DFT results

Q: What does r2SCAN+rVV10 give for Fm-3m Pd(111)/P6<sub>3</sub>/mmc Hf(0001)?
A: The separation work is 5.63 J/m^2, the d<sub>min</sub> (film–substrate) is 2.46 Å and the contact potential difference Φ(Pd) − Φ(Hf) is 0.707 eV.

Q: What does r2SCAN+rVV10 give for Ga(010) on HfO2(−111) (baddeleyite structure) (remark: this method failed a lab check: a work of adhesion's change between two substrates)?
A: The ideal work of separation (W<sub>sep</sub>) is 0.960 J/m^2 and the work of adhesion (limited to the metal's work of cohesion) is 0.964 J/m^2.

Task: estimate the r2SCAN+rVV10 with HSE06 band edges result for the 2D heterostructure InOCl/HfNCl (remark: this method failed a lab check: barrier for holes).
Answer: valence band offset E<sub>v</sub>(HfNCl) − E<sub>v</sub>(InOCl) 1.26 eV

Task: estimate the r²SCAN result for HfZr<sub>5</sub>C<sub>5</sub> (Cm).
Answer: cell volume per atom 14.2 Å³ per atom

Q: What does r2SCAN+rVV10 with HSE06 band edges give for Pnma LaScO<sub>3</sub>(001)/Fd-3m Ge(110), coincidence cell 2?
A: The valence band offset E<sub>v</sub>(LaScO<sub>3</sub>) − E<sub>v</sub>(Ge) is -3.87 eV and the conduction band offset E<sub>c</sub>(LaScO<sub>3</sub>) − E<sub>c</sub>(Ge) is 1.30 eV.

Task: estimate the HSE06 with r2SCAN's spin-orbit shift result for the 2D heterostructure ZrSSe/MoTe<sub>2</sub> (remark: unreliable, as it has next to no gap).
Answer: theoretical bandgap of MoTe<sub>2</sub> 1.37 eV and theoretical bandgap of ZrSSe 1.38 eV

Task: estimate the r2SCAN+rVV10 result for Pm-3m ScPd<sub>3</sub>(100)/Fm-3m Co(100).
Answer: separation work 3.56 J/m^2, d<sub>min</sub> (film–substrate) 2.48 Å and contact potential difference Φ(ScPd<sub>3</sub>) − Φ(Co) 0.350 eV

Q: What does r2SCAN+rVV10 with HSE06 band edges give for the TiO2-terminated SrTiO<sub>3</sub>(001) (cubic perovskite structure)/Au(111) interface?
A: The Schottky barrier to the conduction band is 0.810 eV.

Task: estimate the r2SCAN+rVV10 with HSE06 band edges result for P6<sub>3</sub>mc ZnO(0001)A/P-3m1 ZrS<sub>2</sub>(0001).
Answer: valence band offset E<sub>v</sub>(ZnO) − E<sub>v</sub>(ZrS<sub>2</sub>) -2.12 eV and conduction band offset E<sub>c</sub>(ZnO) − E<sub>c</sub>(ZrS<sub>2</sub>) -1.27 eV

Q: What does r2SCAN+rVV10 give for P6<sub>3</sub>mc ZnO(11-20)/F-43m GaP(100)?
A: The separation work is 1.57 J/m^2, the d<sub>min</sub> (film–substrate) is 1.89 Å and the interfacial dipole shift is 0.411 eV.

Q: What does r²SCAN give for Sc<sub>2</sub>CrC<sub>3</sub> (Pbam)?
A: The incompressibility is 178 GPa.

Task: estimate the r2SCAN+rVV10 result for P6<sub>3</sub>mc GaN(10-10)/Pnma YScO<sub>3</sub>(110).
Answer: separation work 1.60 J/m^2, d<sub>min</sub> (film–substrate) 1.90 Å and interfacial dipole shift 0.599 eV

Q: What does r2SCAN with HSE06 band edges give for AlP(110) with a HfSi<sub>2</sub> overlayer (remark: this method failed a lab check: a barrier's change between two contacts on one III–V crystal; this method failed a lab check: a barrier's change between two nitrides or other such compounds on Si or Ge)?
A: The Schottky barrier to the conduction band is 0.581 eV and the Schottky barrier to the valence band is 1.68 eV.

Q: What does r2SCAN+rVV10 give for Fm-3m Al(111)/P-31c Ti<sub>6</sub>O(0001), coincidence cell 2?
A: The separation work is 4.18 J/m^2, the d<sub>min</sub> (film–substrate) is 2.82 Å and the contact potential difference Φ(Al) − Φ(Ti<sub>6</sub>O) is -0.445 eV.

Task: estimate the r2SCAN+rVV10 with HSE06 band edges result for P-4m2 AlGaAs<sub>2</sub>(100) [zincblende (110)]/I-42m Cu<sub>2</sub>CdSnTe<sub>4</sub>(101).
Answer: valence band offset E<sub>v</sub>(AlGaAs<sub>2</sub>) − E<sub>v</sub>(Cu<sub>2</sub>CdSnTe<sub>4</sub>) -0.315 eV and conduction band offset E<sub>c</sub>(AlGaAs<sub>2</sub>) − E<sub>c</sub>(Cu<sub>2</sub>CdSnTe<sub>4</sub>) 0.923 eV

Q: What does r2SCAN+rVV10 give for Cm AlGa<sub>3</sub>N<sub>4</sub>(010) [wurtzite (11-20)]/Pca2<sub>1</sub> Bi<sub>2</sub>MoO<sub>6</sub>(120)?
A: The separation work is 1.24 J/m^2, the d<sub>min</sub> (film–substrate) is 1.78 Å and the interfacial dipole shift is 0.248 eV.

Task: estimate the r2SCAN+rVV10 result for Cmcm NiB(111)/Pm-3m ScPd<sub>3</sub>(100).
Answer: separation work 3.57 J/m^2, d<sub>min</sub> (film–substrate) 2.06 Å and contact potential difference Φ(NiB) − Φ(ScPd<sub>3</sub>) 1.20 eV

Task: estimate the DD-r2SCANH with spin-orbit coupling result for YSc<sub>3</sub>O<sub>6</sub> (P2<sub>1</sub>/m).
Answer: theoretical band gap E<sub>g</sub> 5.12 eV

Q: What does r2SCAN+rVV10 with HSE06 band edges give for F-43m GaP(100)/Fm-3m TmN(100) (remark: 4f levels left out)?
A: The valence band offset E<sub>v</sub>(GaP) − E<sub>v</sub>(TmN) is 0.516 eV and the conduction band offset E<sub>c</sub>(GaP) − E<sub>c</sub>(TmN) is 1.79 eV.

Task: estimate the r2SCAN+rVV10 result for Cmcm YGe(010)/P4<sub>2</sub>/mnm TiO<sub>2</sub>(100).
Answer: d<sub>min</sub> (film–substrate) 2.15 Å and interfacial dipole shift -2.91 eV

Q: What does r²SCAN give for L10 TiGa (P4/mmm)?
A: The formation energy per atom is -0.53 eV atom⁻¹.

Task: estimate the r2SCAN with HSE06 band edges result for a W gate electrode on ZrO<sub>2</sub> (remark: a learned potential made the glass; doubtful).
Answer: Schottky barrier to the valence band 3.86 eV

Q: What does r2SCAN+rVV10 give for I4<sub>1</sub>/amd MoB(001)/P2<sub>1</sub>2<sub>1</sub>2<sub>1</sub> BaSiO<sub>3</sub>(001)?
A: The d<sub>min</sub> (film–substrate) is 1.46 Å and the interfacial dipole shift is 2.64 eV.

Q: What does r2SCAN+rVV10 give for Pm-3m ScRh3(100) on I-42d CuBSe2(101) (remark: this method failed a lab check: work of separation)?
A: The separation work is 2.60 J/m^2.

Q: What does r2SCAN+rVV10 give for P-3m1 SrMg<sub>2</sub>As<sub>2</sub>(0001)/I-42d CuGaS<sub>2</sub>(110)?
A: The separation work is 0.833 J/m^2, the d<sub>min</sub> (film–substrate) is 2.37 Å and the interfacial dipole shift is -1.73 eV.

Task: estimate the r2SCAN+rVV10 with HSE06 band edges result for the 2D heterostructure antimonene/WSe<sub>2</sub> (remark: this method failed a lab check: barrier for holes).
Answer: valence band offset E<sub>v</sub>(WSe<sub>2</sub>) − E<sub>v</sub>(antimonene) -0.344 eV

Q: What does r2SCAN+rVV10 give for Fm-3m SrO(100) on Pnnm CaBr2(100)?
A: The separation work is 0.166 J/m^2, the d<sub>min</sub> (film–substrate) is 3.37 Å and the interfacial dipole shift is -0.0676 eV.

Task: estimate the r2SCAN, for its lowest face result for Nb3Sb (Pm-3n).
Answer: surface energy 2.06 J/m^2 and work function Φ 3.80 eV

Task: estimate the r2SCAN+rVV10 with HSE06 band edges result for a Pm-3m LaPb<sub>3</sub>(100) contact on R-3m SrZrN<sub>2</sub>(10-14) (remark: this method failed a lab check: a barrier's change between two metals on one substrate).
Answer: Schottky barrier to the conduction band -0.140 eV and Schottky barrier to the valence band 1.29 eV

Task: estimate the r2SCAN+rVV10 result for P6<sub>3</sub>/mmc ZrNi<sub>3</sub>(10-11)/P-62m Pt<sub>2</sub>Ge(10-10).
Answer: separation work 4.10 J/m^2, d<sub>min</sub> (film–substrate) 2.29 Å and contact potential difference Φ(ZrNi<sub>3</sub>) − Φ(Pt<sub>2</sub>Ge) -0.658 eV

Task: estimate the r2SCAN+rVV10 result for P-62m Pd<sub>2</sub>Si(0001)/P6<sub>3</sub>/mmc Sr(0001).
Answer: separation work 2.09 J/m^2, d<sub>min</sub> (film–substrate) 2.88 Å and contact potential difference Φ(Pd<sub>2</sub>Si) − Φ(Sr) 1.86 eV

Q: What does r2SCAN+rVV10 with HSE06 band edges give for R-3m Sb<sub>2</sub>Te<sub>3</sub>(0001)/F-43m ZnTe(111)B?
A: The valence band offset E<sub>v</sub>(Sb<sub>2</sub>Te<sub>3</sub>) − E<sub>v</sub>(ZnTe) is -0.436 eV and the conduction band offset E<sub>c</sub>(Sb<sub>2</sub>Te<sub>3</sub>) − E<sub>c</sub>(ZnTe) is -2.26 eV.